B3LYP-D4/C-PCM with 12 explicit outer waters run on [TiO(C9H6NO)(OH)3]2- in aqueous media, octahedral, singlet, ligand bound by 1 phenolic O and 1 ring N; ligand, in any protonation state: 8-hydroxyquinolinate finished: average Ti–O_phenol distance = 2.242 Å, dav(Ti–N_ring) = 2.264 Å, average Ti–O(oxo) bond length = 1.710 Å, mean Ti–O(hydroxo) distance = 1.978 Å, number of H-bonds donated to outer-shell waters = 1, number of H-bonds accepted from outer-shell waters = 9